First-principles data

V_O near the Al$_{2}$O$_{3}$/InP(001) interface (In-terminated InP), 0.1 Å into the amorphous Al2O3 from interface 1, the upper cation-terminated (001) face of InP against Al2O3, total charge 0, reaction: the O vacancy + H2 → 2 H on its cations by r2SCAN+rVV10 (remark: one path at one site in one model; the products have a lower arrangement; not checked against measurements) => energy of the transition state relative to the final state 1.01 eV, E$_{FS}$ − E$_{IS}$ -0.10 eV
Si dangling bond bonded to three C atoms near the interface between nitrided SiO$_{2}$ and the polar faces of 4H-SiC, 0.7 Å into the 4H-SiC from interface 1, the Si face, (0001), of 4H-SiC against nitrided SiO2, total charge 0, reaction: Si-F + H2O → Si-OH + HF by DFT (r2SCAN) (remark: one path at one site in one model; an end point may not be fully relaxed; not checked against measurements) => energy of the transition state relative to the final state 1.51 eV
Ge(111) with a full layer of H, one on each top Ge atom, etch step (*Ge)GeCl3 + Cl(g) → *Ge• + GeCl4(g) (Cl• breaking the last Ge-Ge back bond), periodic surface cell, 1.25 nm² in area by RPBE//r2SCAN+rVV10 (remark: r2SCAN+rVV10 missed its lab check on barriers; a barrierless path may exist; any barrier to the etchant's arrival is left out; its electronic state is in doubt; semilocal DFT tends to lower or remove radicals' barriers; the saddle covers only a later part of the step; the saddle covers only part of the step) => E$_{a}$,rev (from the adsorbed products) 0.45 eV
bare AlSb(110) surface, reaction GaCl3(g) → GaCl2* + Cl* (dissociative adsorption; GaCl2 goes to the Sb atom and Cl to the Al atom) at two bonded surface atoms (bare Al and bare Sb), slab model with a 1.61 nm² lateral cell by rev-vdW-DF2//r2SCAN+rVV10 (remark: r2SCAN+rVV10 missed its lab check on barriers; other bonds change too; the saddle may be that of another motion) => ΔE‡_rev 0.20 eV
ScF$_{3}$(100) at its fivefold site, ligand transfer F* + AlCl(CH3)2 → CH3* + AlFCl(CH3), which hands CH3 to a top Sc atom (originally bonded to 5 F; already with 2 CH3 in place of as many F), periodic surface cell, 1.62 nm² in area by ωB97M-V//r2SCAN+rVV10 (remark: r2SCAN+rVV10 missed its lab check on barriers; a lower path may exist; other bonds change too) => E$_{a}$,rev (from the adsorbed products) 0.06 eV
a Si dangling bond (backed by two N and one O) near the interface of Si2N2O on Si(001), 3.4 Å into the amorphous Si2N2O from interface 2, total charge 0, reaction: Si• + HF → Si-F + H by r2SCAN+rVV10 (remark: one path at one site in one model; the released atom ends up bonded, not free; an end point may not be fully relaxed; more than one step, with one saddle converged; not checked against measurements) => energy of the transition state relative to the final state 2.08 eV
N3≡Ga• dangling bond near the SiO$_{2}$/GaN polar-face interfaces, 0.7 Å into the GaN from interface 1, the Ga face, (0001), of GaN against SiO2, total charge 0, reaction: among the atoms of Ga-H + HF, a step that breaks Ga-H and F-H and forms Ga-F, Ga-H and H-H by HISS (remark: one path at one site in one model; a more direct path may be much lower; an end point may not be fully relaxed; the path dips below its end; not checked against measurements) => energy of the transition state relative to the final state 0.05 eV
fluorinated wurtzite ZnO(0001) with 5.6 F per nm² in bridging sites, etch step *ZnF2 + *O + HF(g) + HF(g) → *ZnF2-F + *O-H + HF(g), where F is shared with Zn and Zn (HF splitting its H-F bond over ZnF2 and O, with a second HF as the proton's relay), simulation box with 1.08 nm² in-plane area by r2SCAN+rVV10 (remark: not checked against measurements; a barrierless path may exist; a higher saddle may lie on the way; other bonds change too; the polar slab has an unscreened field; the product isn't quite the equation's; the saddle covers only a later part of the step; the saddle covers only part of the step) => reverse barrier height measured from the adsorbed product state 0.24 eV
β-Si3N4(0001) with 6.0 NH2 and 6.0 NH per nm², etch step (*N)2(*NH)Si(NH2) + HF(g) → (*N)(*NH)SiF(NH2) + *NH (HF breaking the Si-N back bond (to *N)), 1.50 nm² cell by RPBE//r2SCAN+rVV10 (remark: r2SCAN+rVV10 missed its lab check on barriers; a higher saddle may lie on the way) => activation barrier in the reverse direction 1.53 eV
non-crystalline SiO$_{2}$ bearing 4.1 fluorine atoms per nm², etch step (*O)SiF3 + HF(g) + NH3(g) → *OH + NH3(g) + SiF4(g) (HF breaking the last Si-O back bond, with NH3 as the proton's relay; once the site has reacted with 2 HF), surface Si with pre-reaction bonds to F of 1.56, 1.57 and 1.57 Å and to O of 1.60 Å, of which the 1.60 Å one breaks, lateral cell area 1.45 nm² by HSE06-D3(BJ)//r2SCAN+rVV10 with a CCSD(T) cluster correction (remark: r2SCAN+rVV10 missed its lab check on barriers; a barrierless path may exist; a higher saddle may lie on the way; one patch of a glass that a learned potential made; one site of one small amorphous model; the saddle covers only a later part of the step; the saddle covers only part of the step; the surface is metastable, as it has a lower form) => reverse barrier height measured from the adsorbed product state 0.15 eV
a regular Hf-O bond near the interface of amorphous HfO2 on amorphous SiO2, 2.1 Å into the amorphous HfO2 from interface 1, total charge 0, reaction: among the atoms of Hf-O + NH3, a step that breaks Hf-O, Hf-O, Hf-O, Hf-O, Hf-O, Hf-O, Hf-O and N-H and forms Hf-O, Hf-N, Hf-O and O-H by hybrid DFT (HSE06) (remark: one path at one site in one model; a more direct path may be much lower; an end point may not be fully relaxed; the climb out of an intermediate well exceeds this barrier; more than one step, with one saddle converged; not checked against measurements) => energy of the transition state relative to the final state 0.06 eV
bare Si(100)-p(2×2), buckled-dimer reconstruction, reaction HfCp(NMe2)3 → Hf(C5H5)(NMe2)2* + NMe2* (dissociative adsorption), slab model with a 1.18 nm² lateral cell by r2SCAN+rVV10 (remark: this method missed its lab check on barriers; a barrierless path may exist; a higher saddle may lie on the way; a lower path may exist; the saddle covers only a later part of the step; the saddle covers only part of the step) => ΔE‡_rev 0.62 eV
bare SnO$_{2}$ rutile (110), etch step CCl4(g) → CCl3 (near the surface, with no covalent bond to it) + Cl (on 1 Sn), where the CCl3 is held as a cation (CCl4 breaking its C-Cl bond), simulation box with 1.29 nm² in-plane area by r2SCAN+rVV10 (remark: not checked against measurements; sensitive to the slab's thickness; the product is barely a minimum) => backward activation energy E$_{a}$,b 0.00 eV
SiO$_{2}$ on pseudomorphic Si$_{0.5}$Ge$_{0.5}$(001) with the in-plane lattice constant of Si, Si dangling bond (backed by two Si and one Ge, a model of the Pb1 centre) near the interface, 1.0 Å into the Si0.5Ge0.5 from interface 1, total charge 0, reaction: Si• + H2O → Si-OH + H by RPBE (remark: one path at one site in one model; the released atom ends up bonded, not free; an end point may not be fully relaxed; the products have a lower arrangement; the end differs between HSE06 and r2SCAN; not checked against measurements) => energy of the transition state relative to the final state 0.96 eV, E$_{FS}$ − E$_{IS}$ 0.91 eV
a Si dangling bond (backed by three O) near the interface of SiO2 on Si0.75Ge0.25(110) strained to Si, 4.3 Å into the amorphous SiO2 from interface 2, total charge 0, reaction: Si-H → bare Si + H on a nearby anion by RPBE (remark: one path at one site in one model; the products have a lower arrangement; the same calculation in HSE06 missed its lab check) => energy of the transition state relative to the final state 0.73 eV, E$_{FS}$ − E$_{IS}$ 2.74 eV
clean InAs(111)B-2×2, reaction In(CH3)3(g) → In(CH3)2* + CH3* (dissociative adsorption) at two atoms of one trimer (bare As and bare As), 1.92 nm² cell by HSE06-D3(BJ)//r2SCAN+rVV10 (remark: r2SCAN+rVV10 missed its lab check on barriers; other bonds change too) => ΔE‡_rev 1.10 eV
H-covered 4H-SiC(0001), reaction SiH4(g) + H* → SiH3* + H2(g) (exchange with a surface group; the molecule's Si atom gives one of its own H atoms to the leaving group, and takes the surface's) at a surface Si atom, slab model with a 0.98 nm² lateral cell by HSE06-D3(BJ)//r2SCAN+rVV10 (remark: not checked against measurements; the path's product lies well above the lowest) => activation energy of the reverse reaction starting from the adsorbed products 0.60 eV
otherwise H-covered Si(001) with a (2×1) reconstruction, reaction GeH3* + H* → GeH2* + H2(g) (elimination from an adsorbed fragment; the group's H leaves with the other site's H) at the two atoms of one dimer (Ge-GeH3 and Ge-H), slab model with a 2.36 nm² lateral cell by r2SCAN+rVV10 (remark: not checked against measurements; the path's product lies well above the lowest) => activation energy of the reverse reaction starting from the adsorbed products 0.03 eV
an O dangling bond (backed by three Hf) near the interface of amorphous HfO2 on monolayer WS2, 1.8 Å into the amorphous HfO2 from interface 1, total charge 0, reaction: O-H + H′2 → O-H′ + HH′ by r2SCAN+rVV10 (remark: one path at one site in one model; an end point may not be fully relaxed; more than one step, with one saddle converged; the path dips below its end; not checked against measurements) => energy of the transition state relative to the final state 1.04 eV
pristine GaN(10$\bar{1}$0), etch step CF3I(g) → CF3 (on 1 Ga) + I (on 1 Ga), where the CF3 is held only through its F, with no bond from its C to the surface (CF3I breaking its C-I bond), simulation box with 0.99 nm² in-plane area by r2SCAN+rVV10 (remark: not checked against measurements; a far lower form of the product probably exists) => backward activation energy E$_{a}$,b 0.10 eV
a Ge dangling bond (backed by three Ge) near the interface of SiO2 on Ge(001), 1.1 Å into the Ge from interface 2, total charge 0, reaction: Ge-H → bare Ge + H in a nearby bond by HISS (remark: one path at one site in one model; the products have a lower arrangement; not checked against measurements) => energy of the transition state relative to the final state 0.70 eV, E$_{FS}$ − E$_{IS}$ 1.60 eV
hydroxylated m-ZrO$_{2}$($\bar{1}$11), 2.3 terminal OH, 2.3 bridging OH and 2.3 H$_{2}$O nm⁻², etch step *Zr + *OH + HF(g) + HF(g) → *Zr-F + HF(g) + H2O(g) (HF turning OH into H2O, with a second HF as the proton's relay), simulation box with 1.33 nm² in-plane area by RPBE//r2SCAN+rVV10 (remark: not checked against measurements; a higher saddle may lie on the way; a lower path may exist; the product is barely a minimum; the saddle covers only a later part of the step; the saddle covers only part of the step) => reverse barrier height measured from the adsorbed product state 0.02 eV
near-interfacial oxygen vacancy in the GeO$_{2}$/Ge(001) system, 2.1 Å into the amorphous GeO2 from interface 1, total charge 0, reaction: Ge-Ge + HF → Ge-F + H-Ge by r2SCAN+rVV10 (remark: one path at one site in one model; not checked against measurements) => energy of the transition state relative to the final state 1.59 eV
near-interface Si dangling bond (back bonds: 2 Si, 1 O) in HfO$_{2}$ on Si(001), 0.4 Å into the Si from interface 1, the upper (001) face of Si against HfO2, total charge 0, reaction: Si• + H2S → Si-SH + H by HISS (remark: one path at one site in one model; the bonds that change differ from those named; the released atom ends up bonded, not free; not checked against measurements) => energy of the transition state relative to the final state 0.49 eV
(110) silicon with a SiO$_{2}$ overlayer, Si dangling bond (backed by three Si, a centre of the Pb family) near the interface, 0.9 Å into the Si from interface 1, total charge 0, reaction: Si• + NH3 → Si-NH2 + H by DFT (r2SCAN) (remark: one path at one site in one model; the bonds that change differ from those named; the released atom ends up bonded, not free; the products have a lower arrangement; not checked against measurements) => energy of the transition state relative to the final state 0.27 eV
rutile TiO$_{2}$(110) slab chlorinated to 2.6 terminal Cl and 2.6 bridging Cl per square nanometer, etch step *TiCl2 + HF(g) → *TiCl2-F + H (on 1 O), where F is shared with Ti (HF splitting its H-F bond), site containing one Ti center with initial ligands O (1.83, 1.84, 1.96, 2.01 Å) and Cl (2.47, 2.50 Å), 1.15 nm² slab cell by HSE06-D3(BJ)//r2SCAN+rVV10 (remark: not checked against measurements; a higher saddle may lie on the way; includes the strain of a crowded layer; other bonds change too; sensitive to the slab's thickness; the product isn't quite the equation's; the saddle covers only a later part of the step; the saddle covers only part of the step) => activation barrier in the reverse direction 1.27 eV
two-Al-backed O dangling-bond trap near the amorphous Al$_{2}$O$_{3}$/single-layer MoS$_{2}$ interface, 1.6 Å into the amorphous Al2O3 from interface 1, total charge 0, reaction: O-H + H′2 → O-H′ + HH′ by HISS (remark: one path at one site in one model; an end point may not be fully relaxed; not checked against measurements) => energy of the transition state relative to the final state 1.67 eV
clean (2×2)-reconstructed GaAs(111)B surface, reaction H2S(g) → SH* + H* (dissociative adsorption) at two atoms of one trimer (bare As and bare As), slab model with a 1.66 nm² lateral cell by RPBE//r2SCAN+rVV10 (remark: r2SCAN+rVV10 missed its lab check on barriers; other bonds change too) => ΔE‡_rev 0.18 eV
twofold-coordinated N with a dangling bond (bonded to two Si) near the Si$_{3}$N$_{4}$/Si(001) interface, 1.6 Å into the amorphous Si3N4 from interface 1, total charge +1, reaction: N-H → bare N + H in a nearby bond by DFT (r2SCAN) (remark: one path at one site in one model; the bonds that change differ from those named; the products have a lower arrangement; a carrier stays in the bands, so the reacting atoms have another charge; not checked against measurements) => energy of the transition state relative to the final state 0.61 eV, E$_{FS}$ − E$_{IS}$ 1.69 eV
regular O atom near the interface of Al2O3 on cation-terminated In0.5Ga0.5As(001), 1.5 Å into the amorphous Al2O3 from interface 2, the lower cation-terminated (001) face of In0.5Ga0.5As against Al2O3, total charge +1, reaction: H in a bond of the channel → H on the interface's O by HISS (remark: one path at one site in one model; the bonds that change differ from those named; the products have a lower arrangement; not checked against measurements) => energy of the transition state relative to the final state 1.96 eV, E$_{FS}$ − E$_{IS}$ -0.80 eV
bare amorphous Al2O3, etch step *AlF2 + HF(g) → *AlF2-F + H (on 1 O), where F is shared with Al (HF splitting its H-F bond; once the site has reacted with 2 HF), at a site with one Al that starts bonded to F at 1.67, F at 1.75, O at 1.87, O at 1.89 and O at 1.94 Å, 1.11 nm² cell by HSE06-D3(BJ)//r2SCAN+rVV10 (remark: not checked against measurements; a barrierless path may exist; a higher saddle may lie on the way; one patch of a glass that a learned potential made; other bonds change too; the molecule first splits at other atoms; the product isn't quite the equation's; the saddle covers only a later part of the step; the saddle covers only part of the step) => backward activation energy E$_{a}$,b 0.18 eV
V_O defect in the interface region of HfO$_{2}$ on GaN(0001), 3.0 Å into the amorphous HfO2 from interface 1, the Ga face, (0001), of GaN against HfO2, total charge +1, reaction: H in the O vacancy → the vacancy + H on a nearby anion by HISS (remark: one path at one site in one model; the products have a lower arrangement; not checked against measurements) => energy of the transition state relative to the final state 0.44 eV, E$_{FS}$ − E$_{IS}$ 2.74 eV